At the DFT-r2SCAN level, Ti4Co3 (space group R-3) shows a stiffness matrix element C11 of 238 GPa, a stiffness matrix element C12 of 88.9 GPa, a stiffness matrix element C13 of 82.8 GPa, a stiffness matrix element C33 of 236 GPa, a stiffness matrix element C44 of 72.3 GPa and a stiffness matrix element C14 of -1.7 GPa.

According to r2SCAN+U, monoclinic Mn2VO7P (space group Cm, No. 8) has a stiffness matrix element C44 of 66.4 GPa, a stiffness matrix element C55 of 50.1 GPa, a stiffness matrix element C66 of 35.8 GPa, a stiffness matrix element C15 of 13.1 GPa, a stiffness matrix element C25 of 17.4 GPa and a stiffness matrix element C35 of 6.4 GPa.

According to DFT-r2SCAN, Sr2YVO6 (space group C2/m) has a stiffness matrix element C11 of 270 GPa, a stiffness matrix element C12 of 78.4 GPa, a stiffness matrix element C13 of 110 GPa, a stiffness matrix element C22 of 251 GPa, a stiffness matrix element C23 of 121 GPa and a stiffness matrix element C33 of 253 GPa.

According to DFT-r2SCAN, Ti3Mo2Ga (space group P4/mmm) has a stiffness matrix element C11 of 236 GPa, a stiffness matrix element C12 of 128 GPa, a stiffness matrix element C13 of 111 GPa, a stiffness matrix element C33 of 238 GPa, a stiffness matrix element C44 of 19.8 GPa and a stiffness matrix element C66 of 56.7 GPa.